DFT results

Compound	Space group	System	Theory	Result
CaBi2O6	P-31m	temp. 600 K	r2SCAN	lattice thermal conductivity (a) 4.0 W/(m K); lattice thermal conductivity (b) 4.0 W/(m K); lattice thermal conductivity (c) 1.9 W/(m K)
Ca6TeSe5	C2/m	temp. 600 K	r²SCAN+rVV10	lattice thermal conductivity 3.8 W/(m K); isotopically pure lattice thermal conductivity 3.9 W/(m K); lattice thermal conductivity in 100 nm grains 2.6 W/(m K); lattice thermal diffusivity 2.5 mm²/s; isochoric heat capacity 1.53 MJ/(m³ K); heat capacity weighted anharmonic linewidth percent of frequency 2.6
Nb3SBr7	P3m1	at 600 K	r²SCAN+rVV10	lattice thermal conductivity (a) 2.8 W/(m K); lattice thermal conductivity (b) 2.8 W/(m K); lattice thermal conductivity (c) 0.64 W/(m K)
ordered In1.5Ga0.5O3	R-3	temp. 300 K	r2SCAN	lattice thermal conductivity (a) 12 W/(m K); lattice thermal conductivity (b) 12 W/(m K); lattice thermal conductivity (c) 10 W/(m K)
PrP5	P21/m	temp. 300 K	r2SCAN	lattice thermal conductivity (a) 4.6 W/(m K); lattice thermal conductivity (b) 7.7 W/(m K); lattice thermal conductivity (c) 6.7 W/(m K)
MgGeF4	C2	temp. 300 K	r²SCAN+rVV10	lattice thermal conductivity 1.7 W/(m K); isotopically pure lattice thermal conductivity 1.7 W/(m K); lattice thermal conductivity in 100 nm grains 1.5 W/(m K); lattice thermal diffusivity 0.67 mm²/s; isochoric heat capacity 2.54 MJ/(m³ K); heat capacity weighted anharmonic linewidth percent of frequency 3.9
SrGaGeH	P3m1	temp. 600 K	r2SCAN	lattice thermal conductivity (a) 4.6 W/(m K); lattice thermal conductivity (b) 4.6 W/(m K); lattice thermal conductivity (c) 2.8 W/(m K)
InAlS3	Cmc21	temp. 600 K	r²SCAN+rVV10	lattice thermal conductivity 2.7 W/(m K); isotopically pure lattice thermal conductivity 2.7 W/(m K); lattice thermal conductivity in 100 nm grains 1.8 W/(m K); lattice thermal diffusivity 1.5 mm²/s; isochoric heat capacity 1.80 MJ/(m³ K); heat capacity weighted anharmonic linewidth percent of frequency 4.2
La3PdO6	R-3	temp. 600 K	r2SCAN	lattice thermal conductivity 2.7 W/(m K); isotopically pure lattice thermal conductivity 2.7 W/(m K); lattice thermal conductivity in 100 nm grains 2.0 W/(m K); lattice thermal diffusivity 1.0 mm²/s; isochoric heat capacity 2.56 MJ/(m³ K); heat capacity weighted anharmonic linewidth percent of frequency 4.9
HgCd2Te2Se	Cmc21	at 300 K	r²SCAN+rVV10	lattice thermal conductivity (a) 0.76 W/(m K); lattice thermal conductivity (b) 0.71 W/(m K); lattice thermal conductivity (c) 0.84 W/(m K)
MnPtTeO6	P-31c	at 600 K	r²SCAN+U	lattice thermal conductivity (a) 7.7 W/(m K); lattice thermal conductivity (b) 7.7 W/(m K); lattice thermal conductivity (c) 2.7 W/(m K)
LaPaN2Te	I4mm	temp. 300 K	r2SCAN	lattice thermal conductivity (a) 11 W/(m K); lattice thermal conductivity (b) 11 W/(m K); lattice thermal conductivity (c) 2.1 W/(m K)
Na2ZnSiO4	Pc	temp. 600 K	r2SCAN	lattice thermal conductivity (a) 2.6 W/(m K); lattice thermal conductivity (b) 2.2 W/(m K); lattice thermal conductivity (c) 2.9 W/(m K)
Sr2TmTaO6	P21/c	temp. 600 K	r2SCAN	lattice thermal conductivity 2.0 W/(m K); isotopically pure lattice thermal conductivity 2.0 W/(m K); lattice thermal conductivity in 100 nm grains 1.8 W/(m K); lattice thermal diffusivity 0.70 mm²/s; isochoric heat capacity 2.83 MJ/(m³ K); heat capacity weighted anharmonic linewidth percent of frequency 6.7
YMnAlS4	Imma	temp. 600 K	r2SCAN	lattice thermal conductivity (a) 1.9 W/(m K); lattice thermal conductivity (b) 2.0 W/(m K); lattice thermal conductivity (c) 1.8 W/(m K)
Ca5Te4Se	Immm	at 300 K	r²SCAN+rVV10	lattice thermal conductivity 7.0 W/(m K); isotopically pure lattice thermal conductivity 7.2 W/(m K); lattice thermal conductivity in 100 nm grains 3.8 W/(m K); lattice thermal diffusivity 5.4 mm²/s; isochoric heat capacity 1.30 MJ/(m³ K); heat capacity weighted anharmonic linewidth percent of frequency 1.7
TlRe3Se4Cl2	P-1	temp. 300 K	r²SCAN+rVV10	lattice thermal conductivity (a) 0.89 W/(m K); lattice thermal conductivity (b) 0.43 W/(m K); lattice thermal conductivity (c) 0.46 W/(m K)
Sr2Sb2O7 weberite	-	temp. 600 K	r2SCAN	lattice thermal conductivity (a) 2.2 W/(m K); lattice thermal conductivity (b) 2.3 W/(m K); lattice thermal conductivity (c) 2.1 W/(m K)
YVO3	P63cm	at 600 K	r²SCAN+U	lattice thermal conductivity (a) 5.0 W/(m K); lattice thermal conductivity (b) 5.0 W/(m K); lattice thermal conductivity (c) 6.2 W/(m K)
rock-salt SrPo	-	temp. 300 K	r²SCAN+rVV10	lattice thermal conductivity 7.3 W/(m K); isotopically pure lattice thermal conductivity 7.3 W/(m K); lattice thermal conductivity in 100 nm grains 4.7 W/(m K); lattice thermal diffusivity 7.0 mm²/s; isochoric heat capacity 1.03 MJ/(m³ K); heat capacity weighted anharmonic linewidth percent of frequency 1.1
Lu2MgSe4	Fd-3m	at 600 K	r²SCAN+rVV10	lattice thermal conductivity 2.6 W/(m K); isotopically pure lattice thermal conductivity 2.6 W/(m K); lattice thermal conductivity in 100 nm grains 1.6 W/(m K); lattice thermal diffusivity 1.7 mm²/s; isochoric heat capacity 1.54 MJ/(m³ K); heat capacity weighted anharmonic linewidth percent of frequency 3.0
ZnSiTeO6	P-31c	temp. 300 K	r2SCAN	lattice thermal conductivity 8.0 W/(m K); isotopically pure lattice thermal conductivity 8.1 W/(m K); lattice thermal conductivity in 100 nm grains 5.5 W/(m K); lattice thermal diffusivity 2.9 mm²/s; isochoric heat capacity 2.73 MJ/(m³ K); heat capacity weighted anharmonic linewidth percent of frequency 1.2
GeP2	Pbam	at 600 K	r²SCAN+rVV10	lattice thermal conductivity (a) 3.9 W/(m K); lattice thermal conductivity (b) 1.3 W/(m K); lattice thermal conductivity (c) 26 W/(m K)
BaMnB2O5	P21/c	temp. 300 K	r²SCAN+U	lattice thermal conductivity (a) 2.6 W/(m K); lattice thermal conductivity (b) 2.3 W/(m K); lattice thermal conductivity (c) 2.4 W/(m K)